| Compound | Symmetry | Case | Method | Result |
|---|---|---|---|---|
| Zn6RuCa2 | P-3m1 | - | HSE06 | volume per atom 19 Å³/atom |
| AlIrF6 | R-3 | - | HSE06 | lowest optical phonon frequency at Γ (imaginary shown as negative) 141.9 cm-1 |
| La2Zn2AsSbO2 | P4mm | +1.6% biaxial strain in the (001) plane | MACE-MPA-0 (machine-learned potential) | strain energy 3.629 meV/atom; mean biaxial stress (tension positive) 1.756 GPa |
| KMgN3O6 | R3 | - | HSE06 | computed band gap Eg 4.6 eV |
| Ag3Rb2FrP2 | R-3m | - | PBEsol | E_f -0.3 eV per atom |
| C15 NbCr2 | Fd-3m | +0.8% uniaxial strain along [001] | r²SCAN | lowest optical phonon frequency at Γ (imaginary shown as negative) 194.2 cm-1 |
| Bi2Au2KRb2Cs | Pm | - | r²SCAN | volume per atom 40 Å³/atom |
| Zn6ZrLa | P-6m2 | - | HSE06 | DOS within ~0.2 eV of EF 0.415 states/eV per atom |